DFT results

Q: What does DFT (LDA) give for La1 Nb2 O8 Y1 (space group I4̄, tetragonal) (remark: doubtful: it includes the strain energy of another functional's geometry)?
A: The mixing energy relative to YNbO₄ and LaNbO₄ in the I41/a structure is 14.43 meV atom⁻¹.